| compound | space group | method | conduction-band density-of-states effective mass [m_0] | effective DOS Nc (T = 300 K) [cm⁻³] | energy separation to the next conduction band [eV] | hole eff. mass [m_0] | DOS effective mass m*_DOS (holes) [m_0] | effective density of states at the valence band edge at room temperature [cm⁻³] |
|---|---|---|---|---|---|---|---|---|
| G-type La2Si2O7 | - | r²SCAN | 11 | 9.1e+20 | 0.00 | 7.5 | 13 | 1.2e+21 |
| Ac1 As1 Ca1 Te1 | R3m, No. 160 | r²SCAN+rVV10 | 0.97 | 2.4e+19 | 2.35 | 0.75 | 1.4 | 4e+19 |
| Ag2ZnSnCl6 | R3 | r²SCAN | 2.1 | 7.6e+19 | 0.76 | 1.8 | 3.7 | 1.8e+20 |
| C19H18O2 | Cc, No. 9 | r²SCAN+rVV10 | 6.4 | 4.1e+20 | 0.01 | 10 | 8.7 | 6.4e+20 |
| Cl1 Hg1 In1 S1 | R3m, No. 160 | r²SCAN+rVV10 | 1.0 | 2.6e+19 | 1.47 | 0.92 | 3.5 | 1.6e+20 |
| K2B2Se3O10 | Pnma | r²SCAN | 5.5 | 3.2e+20 | 0.00 | 8.1 | 8.6 | 6.4e+20 |
| Ba2 F4 O3 W1 | Cc, No. 9 | r²SCAN | 5.7 | 3.4e+20 | 0.10 | 15 | 16 | 1.6e+21 |
| Cl2 I2 K6 S1 | C2/m, No. 12 | r²SCAN+rVV10 | 0.52 | 9.5e+18 | 1.78 | 46 | 17 | 1.7e+21 |